DFT results

compound  case  functional  remark  result
V_O with added N near the a-Al2O3/a-SiO2 interface  0.6 Å into the amorphous Al2O3 from interface 1  TASK  one site in one model; includes a wider rearrangement of the stack; the same calculation in HSE06 missed its lab check  ε(0/-1) − E_VBM, a-Al2O3 2.62 eV
interface-adjacent As vacancy in the Al2O3/In0.5Ga0.5As(001) heterostructure with a cation-terminated In0.5Ga0.5As surface  1.9 Å into the In0.5Ga0.5As from interface 2, the lower cation-terminated (001) face of In0.5Ga0.5As against Al2O3, at a site bonded to 2 Ga + 2 In  HSE06  one site in one model; one charge is only metastable; the defect moves or rebonds away from this site; includes a wider rearrangement of the stack; this method missed its lab check  ε(-2/-3) − E_VBM, a-Al2O3 2.76 eV; CTL (-2/-3) depth below the a-Al2O3 CBM 2.68 eV
interstitial H near the a-Al2O3/a-InGaZnO4 interface  0.5 Å into the amorphous InGaZnO4 from interface 1, bonded to 1 O at charge +1, bonded to 1 Ga + 1 Zn at charge -1  HSE06  one site in one model; one charge is only metastable; this method missed its lab check  ε(+1/-1) − E_VBM, a-Al2O3 3.59 eV; CTL (+1/-1) depth below the a-Al2O3 CBM 1.85 eV